r2SCAN+rVV10 gives HfTi4Te8 (C2) a cell volume per atom of 27.1 A^3/atom.